Calculated properties

orthorhombic (Pca2_1) HfO₂(001) ferroelectric capacitor with Ti-terminated TiN(111) electrodes at zero bias, monodomain film of 10 cation layers, rocksalt TiN electrodes strained to the film lattice, sharp interfaces, P relative to cubic fluorite by PBEsol on r²SCAN+rVV10 geometries (remark: the same calculation in HSE06 missed its lab check) -> electron barrier (interface that the polarization points away from) 0.99 eV, electron barrier (interface that the polarization points toward) 1.08 eV, hole barrier (interface that the polarization points away from) 3.39 eV, hole barrier (interface that the polarization points toward) 3.30 eV
hydroxylated (1̄11) face of monoclinic-phase HfO₂ with singly coordinated OH at 2.3 nm⁻² and bridging OH at 2.3 nm⁻², band of the antisymmetric deformation of CH3 bonded to Al and Hf (the higher in wavenumber of 2 such; one mode per cell) at the reacting site after the step O-H* + AlMe3 → O-AlMe2* + CH4, computational cell 1.3 nm² in area by r²SCAN+rVV10 (remark: not checked against measurements; the product may have lower forms) -> infrared intensity (per cell, field normal to the surface) 0.0 km/mol
NH₃-assisted hydrolysis of the Si–N bond in the silicon nitride cluster model Si(NH₂)(OH)₂-NHSiH₃ in aqueous solution, with 3 extra explicit water molecules and 1 M etchant, via an associative route by LC-ωPBE-D3(BJ)/SMD//B3LYP-D4 (remark: this method missed its lab check; the change with temperature is unreliable; ωB97M-V's Si-N barriers are far below those from measured etch rates) -> log10 of the Eyring rate per bond in s⁻¹ (80 °C, 1 mol/L of etchant) 4.2
O vacancy near the o-HfO₂(100)/a-SiO₂ interface, 5.7 Å deep on the o-HfO₂ side of interface 2, site bound to 3 Hf by HSE06 (remark: one site in one model; this method missed its lab check) -> isotropic Hf-177 hyperfine coupling of the atom with the most spin (charge state -1) -7.4 MHz
atomic H on the Si/Ti-terminated C54-TiSi2(131) surface, cell axes ordered a < b < c, 1.4 H/nm², global-minimum site by rev-vdW-DF2 -> vibrational frequency of H in the fixed host (lowest of three modes) 485 cm⁻¹, vibrational frequency of H in the fixed host (middle of three modes) 1031 cm⁻¹, vibrational frequency of H in the fixed host (highest of three modes) 1154 cm⁻¹
Cl diffusion along the Σ11 (113)[1-10] symmetric tilt grain boundary in bcc Mo by RPBE (remark: the same calculation in r2SCAN missed its lab check) -> energy of the substitutional Cl above the most stable state of Cl there 0.37 eV, energy of the Cl interstitial or interstitialcy above the most stable state of Cl there 0.00 eV
Si₀.₅Ge₀.₅(100)-(2×1) with the dangling bond of every dimer atom saturated by one Cl, O atom (in OH; bonded to H, and to 2 Si of the surface) of reacted H2O2 (split into 2 × OH (on Si)), 0.82 nm⁻² coverage by r²SCAN on r²SCAN+rVV10 geometries (remark: one random arrangement of the alloy; other products may be lower) -> Bader charge of O (ground state) -1.54 e, Bader charge of O (with the core hole, counting its charge) -0.96 e, adsorbate's gain of Bader electrons with the core hole (which overstates the charge transfer) 0.27
amorphous phase of In-Ga-Zn-O with 1:4:1 cation stoichiometry, O atom (neighbours Ga at 1.78 Å (which has 3 O), Ga at 1.88 Å (5 O), Zn at 1.93 Å (5 O); 2.77 Å from the defect) at an O vacancy holding one H (charge -1; as H on metal; the missing O was bonded to 3 Ga; nearest metals Ga at 1.6 Å, Ga at 1.7 Å, Ga at 2.1 Å, Ga at 3.4 Å and Ga at 3.5 Å) by r²SCAN (remark: such values missed their lab check; a learned potential made the glass; metals trap two of the electrons, and in HSE06 such forms are almost never as stable as charge +1) -> quadrupole coupling C_Q of ¹⁷O 4.79 MHz, field-gradient asymmetry η 0.69
ZB GaAs, pair made of a Mg dopant on a Ga site and a H interstitial, charge -1, spin 1/2, about Cs symmetry, nucleus: Mg with 1 H at 2.08 Å and 4 As at 2.53 to 2.58 Å, part of the defect, 2.08 Å from the atom with the most spin by PBEsol on HSE06 geometries (remark: this charge is never the stable one; not fully relaxed) -> quadrupole coupling eQVzz/h of ²⁵Mg 4.35 MHz, net spin on the atom (in its Voronoi cell) 0.021 electrons
amorphous indium zinc oxide with an atomic In:Zn ratio of 1:3, Zn atom (bonded to 4 O; 3.21 Å from the defect) at an O vacancy holding one H (charge -1; as H on metal; the missing O was bonded to 2 In and 1 Zn; nearest metals Zn at 1.9 Å, In at 2.1 Å, In at 2.2 Å, Zn at 2.6 Å and Zn at 2.9 Å) by r²SCAN (remark: not checked against measurements; a learned potential made the glass; it may ionize in a larger cell; metals trap two of the electrons, and in HSE06 such forms are almost never as stable as charge +1; without the cell's charged background, about 0.2 eV higher per unit of positive charge; with the core hole its sign may differ) -> initial-state Zn 1s binding-energy shift (relative to its element's mean in the defect-free film) -0.12 eV, initial-state Zn 1s binding-energy shift (relative to the same atom without the defect) 0.03 eV
CoSi₂ (cobalt silicide) (Fm3̄m), beryllium impurity atoms dissolved, chemical potentials bounded by the elemental phases or spontaneous vacancy formation, competing compounds not considered by r²SCAN (remark: this method missed its lab check; this route is in doubt) -> equilibrium activation energy of diffusion by Si vacancies, from its most stable site (Co-rich) 3.38 eV, equilibrium activation energy of diffusion by Si vacancies, from its most stable site (Si-rich) 5.15 eV
reaction AlH2(Cp)* → AlH(Cp)* + H* on Al-terminated NiAl(100) by r²SCAN+rVV10//rev-vdW-DF2 (remark: the same calculation in rev-vdW-DF2 missed its lab check) -> energy of the transition state relative to the gas-phase reactant -3.01 eV
decomposition of SiH₂I₂* to SiH₂I* + I* on the Co/Si termination of CoSi(100) in the presence of preadsorbed cobalt (20.5 atoms/nm²), slab area 1.17 × 10⁻¹⁴ cm² per cell by harmonic transition-state theory on rev-vdW-DF2 (remark: this method missed its lab check on clean surfaces' barriers; an adsorbed state may be short-lived; it may split as it lands; further bonds break past the saddle) -> log10 of the forward rate constant in s⁻¹ (200 °C) 12.2, log10 of the forward rate constant in s⁻¹ (300 °C) 12.3, log10 of the forward rate constant in s⁻¹ (400 °C) 12.4
α-cristobalite SiO2(101) with 4.9 single silanols per nm², reaction O-AlMe(OiPr)* + H2 → O-AlH(OiPr)* + CH4 (co-reactant's ligand exchange; following O-H* + AlMe2(OiPr) → O-AlMe(OiPr)* + CH4; the grafted Al is bonded to one O and one OH of the surface), 1.63 nm² cell by rev-vdW-DF2//r²SCAN+rVV10 (remark: not checked against measurements) -> adsorption energy before reaction (negative if bound) -0.07 eV, reaction energy (from the separated reactants to the separated products) -0.17 eV, reaction energy (from the separated reactants to the adsorbed products, before desorption) -0.32 eV, desorption energy of the gaseous product 0.16 eV
Mo₃Al intermetallic (Pm3̄n), vacancy-mediated migration of Li, on the Mo sublattice, in a pair with one Mo vacancy by r²SCAN (remark: this method missed its lab check; an upper bound) -> activation energy of diffusion at a fixed vacancy concentration 2.66 eV
CH3CCH3 adsorbed on Al/Cu-terminated θ-CuAl2(101) by rev-vdW-DF2 -> shortest bond from adsorbate C to surface Al 1.99 Å, shortest bond from adsorbate C to surface Cu 2.07 Å, longest C-H bond length within the adsorbate 1.11 Å, longest C-C bond length within the adsorbate 1.52 Å
gaseous InCl2(NiPr2), name: dichloro(diisopropylamido)indium by r²SCAN-D4//ωB97X-D3(BJ) (remark: not checked against measurements; the ion is at best metastable) -> adiabatic ionization energy 7.34 eV
amorphous gallium zinc oxide with an atomic Ga:Zn ratio of 2:1, O atom (of a hydroxyl; neighbours Ga at 1.87 Å (which has 4 O), Ga at 2.03 Å (5 O); H at 0.971 Å; 0.97 Å from the defect) at interstitial H (charge -1; as a hydroxyl; nearest metals Ga at 2.4 Å, Ga at 2.6 Å, Ga at 2.8 Å, Ga at 2.9 Å and Ga at 3.1 Å) by HSE06 ΔSCF on r²SCAN geometries (remark: a learned potential made the glass; metals trap two of the electrons; without the cell's charged background, about 0.2 eV higher per unit of positive charge) -> core-level O 1s binding-energy shift (relative to its element's mean in the defect-free film) 1.65 eV
polar orthorhombic (Pca21) HfO2 with Ho on 18.8% of the cation sites and compensating vacancies on 4.69% of the O sites, stress-free, one quasi-random Hf26Ho6O61 cell, single domain, axis 1 the long one and 3 along the polarization as counted from fluorite by r²SCAN+rVV10 (remark: not checked against measurements; the polar phase is strongly distorted) -> elastic constant C11 353 GPa, elastic constant C22 409 GPa, elastic constant C33 407 GPa, elastic constant C23 138 GPa, elastic constant C13 120 GPa, elastic constant C12 130 GPa
surface step H₂O* + Cl* → HCl* + OH* on the Al/Ru-terminated (110) face of RuAl by r²SCAN+rVV10//rev-vdW-DF2 (remark: the same calculation in rev-vdW-DF2 missed its lab check; the slab's lower magnetic state isn't used) -> activation barrier from the separately adsorbed reactants 0.97 eV
wurtzite AlN (P63mc), Zn on Al's site next to Zn on Al's site, charge +1, spin 3/2, about Cs symmetry, nucleus: Al with 4 N at 1.86 to 1.89 Å, 1.89 Å from the atom with the most spin by HSE06 (remark: the isotropic part lacks core polarization) -> principal ²⁷Al hyperfine value (smallest in size) -15.0 MHz, principal ²⁷Al hyperfine value (middle in size) -16.2 MHz, principal ²⁷Al hyperfine value (largest in size) -16.8 MHz
B_Ta in a-Ta₅₀N₃₂O₁₈, averaged over the different sites by r²SCAN (remark: not checked against measurements; a learned potential made the glass; only 2 sites gave a value; sites were chosen for an easy hop of the host's atom) -> barrier to hop into a neighbouring Ta vacancy 1.39 eV
reaction Ir(MeCp)(chd)* → Ir(MeCp)* + chd* on Ir(111) precovered with 3.7 NH per nm², 1.61 nm² cell, chd: 1,3-cyclohexadiene by harmonic transition-state theory on RPBE//rev-vdW-DF2 (remark: the layer has a lower arrangement that the search missed; the search may have missed a lower arrangement of the layer; the path may rise further; only an estimate, as no saddle converged; may be too fast, as any rise to the separated fragments isn't counted; the reactant is unbound in this method, so this means little) -> log10 of the forward rate constant in s⁻¹ (200 °C) -1.2, log10 of the forward rate constant in s⁻¹ (300 °C) 1.3, log10 of the forward rate constant in s⁻¹ (400 °C) 3.1
amorphous In-Ga oxide (In:Ga = 1:1), O atom (bonded to 3 In and 1 Ga at 1.84 to 2.32 Å), defect-free, quenched sample 6 by r²SCAN (remark: such values missed their lab check; a learned potential made the glass) -> quadrupole coupling C_Q of ¹⁷O 2.66 MHz, field-gradient asymmetry η 0.48
amorphous phase of In-Ga-Zn-O with 2:1:3 cation stoichiometry, O atom (bonded to 2 In and 2 Zn; 3.07 Å from the defect) at an O vacancy holding two H (charge +2; as one H on metal and a hydroxyl; the missing O was bonded to 1 Ga and 3 Zn; nearest metals Zn at 1.9 Å, Zn at 2.0 Å, Zn at 2.3 Å, Ga at 3.1 Å and Zn at 3.4 Å) by r²SCAN (remark: not checked against measurements; a learned potential made the glass; without the cell's charged background, about 0.2 eV higher per unit of positive charge; with the core hole its sign may differ) -> initial-state O 1s binding-energy shift (relative to its element's mean in the defect-free film) -0.29 eV, initial-state O 1s binding-energy shift (relative to the same atom without the defect) -0.04 eV
single Si adatom on uncoated InP(110) by r²SCAN+rVV10 -> distance to the nearest P atom (at the easiest hop's saddle) 2.34 Å, height above the clean surface's outermost atom (at the easiest hop's saddle) 1.22 Å, Bader charge (at the easiest hop's saddle) 0.33 e, magnitude of its Hirshfeld spin moment (at the easiest hop's saddle) 0.05 μB
uncoated rutile-phase GeO₂(110), ordered monolayer of the phosphonic acid C8H19O3P (R-PO(OH)2 → RPO3H* + H*, R = octyl, H* on a surface anion), coverage 3.74 molecules nm⁻², 2 per surface cell by BEEF-vdW on rev-vdW-DF2 geometries (remark: not checked against measurements; sensitive to the slab's thickness; a proton has passed between the heads, so the equation gives their average form) -> reaction energy per molecule (from the uncoated surface and the gas, negative if favourable) -2.24 eV
MgZn₃Se₄ (magnesium zinc selenide) (P4̄3m), Sn dopant on a Zn site, atomically ordered alloy by HSE06 (remark: the host's gap may be too narrow) -> transition level above valence band (+2/+1) 1.28 eV, transition level below conduction band (+2/+1) 1.36 eV, transition level above valence band (+1/0) 1.59 eV, transition level below conduction band (+1/0) 1.05 eV
a-Si:H (10% H, H₁₂Si₁₀₈ cell), reaction Si-H + NH3 → Si-NH2 + H2 of one molecule with one Si-H bond, at one 1.5 Å bond picked for a low transition state, with the attacked Si bonded to H at 1.50, Si at 2.35, Si at 2.36 and Si at 2.38 Å, and the leaving H to 1 Si, before the molecule comes by r²SCAN+rVV10 (remark: a learned potential made the glass) -> Bader charge of the attacked Si 0.76 e, Bader charge of the leaving H -0.62 e
amorphous phase of In-Ga-Zn-O with 2:1:2 cation stoichiometry, In atom (bonded to 6 O at 2.15 to 2.41 Å), pristine, quenched model 7 by HSE06 on r²SCAN geometries (remark: such values missed their lab check, which had only other elements; a learned potential made the glass; the sign means little, as η is near 1) -> quadrupole coupling C_Q of ¹¹⁵In 158 MHz
Co (Fm-3m), in tension along [110], other stresses relaxed by PBEsol -> true tensile stress (at 1% tensile strain) 3.07 GPa, true tensile stress (at 2.5% tensile strain) 6.85 GPa, true tensile stress (at 5% tensile strain) 11.4 GPa
gas-phase dissociative ionization e⁻ + Ti(NMe2)3(OSiH3) → Ti(NMe2)2(OSiH3) + NMe2⁺ (rearranged) + 2 e⁻ by B2GP-PLYP-D3(BJ)//ωB97X-D3(BJ) (remark: not checked against measurements) -> thermochemical threshold energy at 0 K 9.30 eV